{"compound": "InScZnO4", "space_group": "R3m", "system": "(0001) biaxial strain, ε_∥ = +2%, ε_⊥ = 0", "method": "DFT (LDA)", "average electron effective mass [m_e]": 0.25}
{"compound": "LuGa3O6", "space_group": "Cm", "system": "+2.4% (010) biaxial strain", "method": "PBE+D3(BJ)", "average electron effective mass [m_e]": 0.25}
{"compound": "GeZrO3", "space_group": "Pnma", "method": "DFT (PBEsol)", "average electron effective mass [m_e]": 1.30}
{"compound": "Mg4TiSnO8", "space_group": "F-43m", "method": "PBE+U", "average electron effective mass [m_e]": 0.34}
{"compound": "carbon dioxide (CO2)", "space_group": "P6_222", "system": "at 9 GPa", "method": "DFT (LDA)", "remark": "doubtful", "average electron effective mass [m_e]": 0.78}
{"compound": "ZrTiN2Cl2", "space_group": "Pmm2", "method": "DFT (LDA)", "remark": "doubtful", "average electron effective mass [m_e]": 0.42}
{"compound": "defect chalcopyrite zinc gallium selenide", "method": "optB88-vdW", "average electron effective mass [m_e]": 0.12}
{"compound": "HfTi2SnO8", "space_group": "Imm2", "method": "DFT (PBE)", "average electron effective mass [m_e]": 0.79}
{"compound": "HfSnS4", "space_group": "I-4", "method": "DFT (PBE)", "average electron effective mass [m_e]": 0.62}
{"compound": "silicon clathrate VIII", "system": "at 2 GPa", "observed": "Si (phase not stated) at ambient pressure: electron mass 0.19 m_e (lowest value of the anisotropic mass)", "method": "DFT (PBE)", "remark": "doubtful", "average electron effective mass [m_e]": 0.51}
{"compound": "Rb2ScAgCl6", "space_group": "P4/mmm", "system": "+3% [110] uniaxial strain, lateral dimensions fixed", "method": "DFT (PBE)", "remark": "doubtful", "average electron effective mass [m_e]": 3.44}
{"compound": "hexagonal CsMgCl3", "space_group": "P63/mmc", "method": "DFT (LDA)", "average electron effective mass [m_e]": 0.34}
{"compound": "monoclinic potassium hexabromostannate", "system": "(001) biaxial strain, ε_∥ = -1.5%, ε_⊥ = 0", "method": "r²SCAN+rVV10", "average electron effective mass [m_e]": 0.60}
{"compound": "K2TaNbO6", "space_group": "P4mm", "system": "+2% (001) biaxial strain", "method": "vdW-DF-C09", "remark": "doubtful", "average electron effective mass [m_e]": 0.40}
{"compound": "BrF3", "space_group": "Cmc21", "method": "DFT (LDA)", "remark": "doubtful: it relaxed to a cell whose proportions differ from the given one's by over 8%", "average electron effective mass [m_e]": 1.51}
{"compound": "InAlO3", "space_group": "P63/mmc", "system": "+0.75% biaxial strain in the (0001) plane", "method": "DFT (r2SCAN)", "average electron effective mass [m_e]": 0.29}
{"compound": "cubic perovskite cesium cadmium fluoride", "space_group": "Pm-3m", "system": "-1.6% (001) biaxial strain", "method": "DFT (PBE)", "average electron effective mass [m_e]": 0.41}
{"compound": "SnSi4C5", "space_group": "Imm2", "method": "GFN1-xTB (tight binding)", "remark": "doubtful", "average electron effective mass [m_e]": 0.44}
{"compound": "Cu2Sc2S3Se", "space_group": "C2", "system": "at 1 GPa", "method": "GLLB-SC", "average electron effective mass [m_e]": 0.96}
{"compound": "MnNiP2S6", "space_group": "C2", "method": "TASK", "remark": "doubtful", "average electron effective mass [m_e]": 2.06}
{"compound": "In2Ga6Te3Se5", "space_group": "P3m1", "method": "DFT (LDA)", "remark": "doubtful: the gap is so narrow that the bands may be inverted", "average electron effective mass [m_e]": 0.07}
{"compound": "WO3", "space_group": "P4/nmm", "system": "-2% biaxial strain in the (001) plane", "observed": "unstrained WO3 (P21/c): electron mass 0.9 m_e (298 K, approximate value)", "method": "DFT (PBEsol)", "remark": "doubtful", "average electron effective mass [m_e]": 0.25}
{"compound": "Sc2InAl3Mg3O12", "space_group": "Cm", "method": "DFT (PBEsol)", "average electron effective mass [m_e]": 0.40}
{"compound": "Mo4SSe7", "space_group": "P3m1", "system": "(0001) biaxial strain, ε_∥ = +2%, ε_⊥ = 0", "method": "r²SCAN+D3(BJ)", "average electron effective mass [m_e]": 0.62}